Sc3In2N5 (space group I4/mmm) by PBE => compression modulus 181 GPa
orthorhombic CoFe2Ni (space group Cmmm) by PET-OMat-S (machine-learned potential) => compression modulus 154 GPa
monoclinic HfTiSn2S8 (space group C2/m) by MACE-MPA-0+D3(BJ) (machine-learned potential) => compression modulus 59 GPa
hexagonal Nb5C6 (space group P63/mcm) by PET-OMat-S (machine-learned potential) => compression modulus 235 GPa
rhombohedral Ba2F3Cl (space group R3m) by PBEsol => compression modulus 37 GPa
rhombohedral Zn5SeTe4 (space group R3m) by Stillinger-Weber (force field) => compression modulus 61 GPa
monoclinic Ge6SSe3Te2 (space group Pm) by PET-OMAD-S (machine-learned potential) => compression modulus 42 GPa
cubic HgAg3 (space group Pm-3m) by LDA => compression modulus 128 GPa